DFT results

Q: What does r²SCAN give for orthorhombic Br3 Tl1 in Cccm?
A: The magnetic moment per atom is 0.0 μB per atom.

Q: What does r²SCAN give for L12 Fe3Pd in Pm-3m?
A: The magnetic moment per atom is 2.3 μB per atom.